Crystal & Symmetry & Theory & Remark & Enthalpy of mixing ΔH_mix from the R-3m end members InSbTe2 and InAlTe2 [meV per atom] \\
\hline
In3AlSb2Te6 & C2/m, No. 12 & GAM & doubtful: it relaxed to a cell whose proportions differ from the given one's by over 8% & 5.961 \\